Simulation summary

At the harmonic transition-state theory on optB88-vdW//rev-vdW-DF2 level, the reaction Al(acac)* → Al* + acac* on Al-terminated θ-CuAl2(001) precovered with 10.9 O per nm² (1.46 nm² cell, acac: acetylacetonate) (remark: the same calculation in rev-vdW-DF2 missed its lab check on clean surfaces' barriers; the surface itself rearranges; the layer has a lower arrangement that the search missed; the saddle has no imaginary mode on a rigid slab; counts from the reactant's rearranged layer; the top may be too high, as its layer is in a higher form than the reactant's; may include a further rebuilding of the surface; the barrier may be too low, as DFT didn't follow the whole path) shows a lg(k_rev/s⁻¹) at 300 °C, site-normalised, unit coverages of -11.1. At the rev-vdW-DF2//r²SCAN+rVV10 level, the reaction Ru(tmm)(CO)3 → C7H5O3Ru* + H* (by C-H scission; Ru(tmm)(CO)3 = tricarbonyl(trimethylenemethane)ruthenium) at a full inhibitor layer of acetic acid (bound by AcOH → C2H3O* + O* + ½ H2; 3.9 per nm²), less one molecule per cell, on clean Mo(110) (surface cell area 1.54 nm²) (remark: not checked against measurements; no path to this product was searched) shows a reaction energy with the products still adsorbed, referenced to the separated reactants of -0.48 eV. At the r²SCAN+rVV10 level, a free-standing (100) film of 8 cation layers cut from polar orthorhombic (Pca21) ZrO2 (polar axis c, with 2 H2O taken up on each face per 26 Å² cell) (remark: not checked against measurements) shows a surface stress f along the 5.06 Å cell axis (f > 0 for tension) of 0.40 N/m, an in-plane surface stress normal to the 5.06 Å lattice vector (positive = tensile) of -1.14 N/m and a magnitude of the surface shear stress along the 5.06 Å cell edge of 1.21 N/m. According to r²SCAN+rVV10, wurtzite AlN with Ca on 25% of the cation sites and Zr on 25% of the cation sites (stress-free, one quasi-random Al24Ca12Zr12N48 cell) has a vL along c at constant D of 7.18 km s⁻¹. At the HSE06-D3(BJ)//r²SCAN+rVV10 level, the reaction O-H* + Si2H6 → O-SiH2(SiH3)* + H2 on amorphous Si2N2O with 1.7 NH2, 3.4 OH and 3.4 NH per nm² (1.18 nm² cell) (remark: not checked against measurements; its edge-sharing tetrahedra may be unusually reactive; one patch of a glass that a learned potential made; the slab has a lower form) shows a reaction energy with the products still adsorbed, referenced to the separated reactants of -1.01 eV and a ΔE_rxn (separated reactants → separated products) of -1.03 eV. According to PBEsol + Kubo-Greenwood, random substitution of zirconium by aluminum in ZrN (Fm3̄m) (concentration 6% on the zirconium sublattice, 2.9 per 100 sites overall, frozen ions, orientationally averaged) (remark: not checked against measurements) has an electrical resistivity in the T → 0 limit of 12.3 uOhm cm and a specific residual resistivity of the defects ρ0/c of 4.3 μΩ cm per % of sites. At the LAK on r²SCAN geometries level, an O atom (bonded to 2 In and 2 Ga; 3.06 Å from the defect) at interstitial H (charge +1; as a hydroxyl; nearest metals In at 2.5 Å, Ga at 2.7 Å, In at 2.7 Å, In at 2.8 Å and In at 3.1 Å) in amorphous multicomponent oxide with In, Ga and Zn cations in a mole ratio of 2:1:1 (remark: such values missed their lab check; a learned potential made the glass) shows a nuclear quadrupole coupling constant C_Q of ¹⁷O of 2.20 MHz. According to ωB97M-V//ωB97X-D3(BJ), the gas-phase ion-pair formation e⁻ + TiCp(OH) → TiCp⁺ + OH⁻ + e⁻ (remark: not checked against measurements) has a thermodynamic energy threshold E_thr at 0 K of 9.22 eV. According to DFT-PBEsol, Pt migration by the interstitial mechanism in α-quartz SiO2 (P3221) (path: the lowest for long-range travel along one line, charge 0) (remark: a rival form or path lies close; not checked against measurements) has a ΔP_min, lowest principal value of the transition-state elastic dipole tensor less the orientational average of the ground-state one (P > 0 for expansion) of -2.9 eV, a second-largest eigenvalue of the migration dipole tensor P_sad − ⟨Pgs⟩, ground state averaged over its orientations, positive sign for dilation of 0.0 eV and a largest principal value of the saddle-point elastic dipole tensor relative to the orientationally averaged ground-state dipole tensor (positive for lattice expansion) of 2.3 eV. At the B2GP-PLYP-D3(BJ)//ωB97X-D3(BJ) level, the gas-phase dissociative ionization e⁻ + MoCl3Br → MoCl3 + Br⁺ + 2 e⁻ (remark: not checked against measurements) shows a thermodynamic energy threshold E_thr at 0 K of 14.63 eV. According to HSE06 on r²SCAN+rVV10 geometries, (Zn, Hf) co-doped layered hexagonal GaN with 25% Zn and 25% Hf on the cation sites, layers held flat (0 GPa, Ga₂₄Zn₁₂Hf₁₂N₄₈ quasirandom supercell, single configuration) (remark: this method missed its lab check) has a calculated band gap (counting any defect levels) of 2.1 eV. According to LAK + Boltzmann transport with a constant relaxation time, LiMgAuSn (F4̄3m) (relaxed using the r2SCAN functional) (remark: the same calculation in r2SCAN missed its lab check on Hall coefficients for a constant mean free path; the lattice has imaginary phonons at 295 K in one or more functionals) has a normal Hall coefficient at 295 K (low field, negative for n-type conduction) of 14.8 ×10⁻¹⁰ m³/C. According to DFT-PBEsol, polar orthorhombic (Pca21) HfO2 with In on 3.12% of the cation sites and Nb on 3.12% of the cation sites (stress-free, one quasi-random Hf30InNbO64 cell, uniform polarization reversal with the polar and spacer layers swapping roles) (remark: not checked against measurements) has a ferroelectric switching barrier of 80.1 meV per formula unit, an E_reversed − E_initial (dopants fixed in place) of -0.1 meV per formula unit and a Psp (half the switching charge along c) of 54.3 μC cm⁻². At the HSE06 on r²SCAN geometries level, an O atom (bonded to 4 In at 2.12 to 2.37 Å) in amorphous multicomponent oxide with In, Ga and Zn cations in a mole ratio of 10:1:1 (melt-quench model no. 1, without defects) (remark: such values missed their lab check; a learned potential made the glass) shows a nuclear quadrupole coupling constant C_Q of ¹⁷O of 2.64 MHz. According to DFT-r2SCAN, near-interface regular oxygen atom, a-Al₂O₃ on a-In₃GaZn₂O₈ (3.2 Å into the amorphous Al2O3 from interface 1, total charge +1, reaction: O-H → H on another O, sought towards the channel's middle) (remark: one path at one site in one model; not checked against measurements) has an activation energy of the forward reaction of 0.39 eV, a reverse activation energy of 0.20 eV and a reaction energy (negative = exothermic) of 0.18 eV. At the r²SCAN+rVV10//rev-vdW-DF2 level, the reaction MoO2Br2* + Si* → MoO2Br* + SiBr* on Si-terminated hexagonal MoSi2(10-11) (remark: this method puts whole depositions too far uphill) shows a reaction energy E_rxn, non-interacting separate adsorbates of -0.16 eV. At the RPBE//rev-vdW-DF2 level, the reaction cyclo[CCCCHCHCH]* → CCHCHCHCC* on Rh(211) (remark: not checked against measurements) shows a reaction energy E_rxn, non-interacting separate adsorbates of -0.25 eV. According to DFT-r2SCAN, an In atom (neighbours O at 2.10, 2.17, 2.20, 2.23, 2.24 and 2.32 Å; nearest metal Zn at 2.96 Å; 2.81 Å from the defect) at interstitial H (charge +1; as a hydroxyl; nearest metals Zn at 2.4 Å, Zn at 2.5 Å, Ga at 2.6 Å, In at 2.8 Å and Zn at 2.8 Å) in a-InGaZnO₄ obtained at a quenching rate of 270 K ps⁻¹ (remark: such values missed their lab check, which had only other elements; a learned potential made the glass; includes a lasting rearrangement of the glass; the sign means little, as η is near 1) has a ¹¹⁵In quadrupolar coupling constant C_Q of -227 MHz and a quadrupolar asymmetry of 0.91. According to CCSD(T) with measured sublimation enthalpies, the reaction Ru(CH2CHCH2)2(cod)(g) + 14 NH3(g) → Ru(s) + 14 HCN(g) + 25 H2(g) (cod: 1,5-cyclooctadiene) has a ΔH_298K for the reaction of 23.62 eV. At the transition-state theory on rev-vdW-DF2//r²SCAN+rVV10 level, the reaction Ru(tmm)(CO)3 → Ru(tmm)(CO)2* + CO (Ru(tmm)(CO)3 = tricarbonyl(trimethylenemethane)ruthenium) at a full inhibitor layer of butanethiol (bound by BuSH + OH* → C4H9S* + H2O; 2.7 per nm²) on amorphous TiO₂ with 4.1 OH/nm² (1.46 nm² supercell, gas pressure 10 Pa) (remark: not checked against measurements; one patch of a glass that a learned potential made; with estimated vibrations) shows a log10 of net reaction events per site per second at 150 °C, disregarding competing reactions of -18.6, a log10 of net reaction events per site per second at 250 °C, disregarding competing reactions of -15.2 and a log10 of net reaction events per site per second at 350 °C, disregarding competing reactions of -12.9. At the PBE0-D3(BJ) on r²SCAN+rVV10 geometries level, one CO2 molecule in hybrid organosilica glass (SiCOH) with CH₂ substituted for one in four bridging oxygens (simulation cell Si₃₂C₁₆O₄₈H₃₂) (most stable site in a single supercell, center 2.9 Å from the nearest unperturbed host atom, shortest guest–host distance d(O–H) = 2.66 Å) (remark: not checked against measurements; the glass is a bond-switching model) shows a gas insertion energy E_ins (w.r.t. the free gas, negative for binding) of -0.39 eV. At the r²SCAN+rVV10 level, 6-atom gold cluster on the (111) surface of aluminum (lowest-energy non-flat-lying structure) shows a min. d(Au–Au), intracluster of 2.88 Å, a shortest distance to a surface Al atom of 2.48 Å, a μ_spin(cluster), Hirshfeld of 0.0 μB and an adhesion energy of the cluster to the support, without cluster relaxation energy (positive = attractive) of 12.24 eV. At the transition-state theory on optB88-vdW//r²SCAN+rVV10 level, (dimethylamino)trimethylsilane adsorbed on a-HfO₂ (F coverage: 6.7 nm⁻²) (surface cell area 1.19 nm²) (remark: not checked against measurements; one patch of a glass that a learned potential made; the slab has a lower form) shows an Arrhenius E_des for intact molecular desorption at 250 °C of 1.43 eV, a log10 of the first-order rate constant for molecular desorption in s⁻¹ at 150 °C of 2.4, a log10 of the first-order rate constant for molecular desorption in s⁻¹ at 250 °C of 5.6, a log10 of the first-order rate constant for molecular desorption in s⁻¹ at 350 °C of 7.8 and a log10 of the first-order rate constant for molecular desorption in s⁻¹ at 450 °C of 9.4. At the RPBE-D3//r²SCAN+rVV10 level, ZnEt2 adsorbed on fluorinated α-Al2O3(0001), with 15.3 bridging F per nm² (molecular adsorption, coverage 0.73 nm⁻²) (remark: not checked against measurements) shows an adsorption energy, defined as E(adsorbate/surface) − E(surface) − E(free adsorbate) of -0.44 eV.